Calculated properties

Formula; Symmetry; Functional; Average DOS within approximately ±0.2 eV of the Fermi level [states/eV per atom]; DOS spin polarization near EF [%]; Hill-averaged shear modulus GH [GPa]; Young's modulus (Voigt–Reuss–Hill average) [GPa]; Largest on-site spin moment [Bohr magnetons]; Poisson's ratio from the Hill-averaged bulk and shear moduli
MnIr₅; No. 65; DFT-PBEsol; 0.842; 23.20; 223.5; 550.4; 2.307; 0.231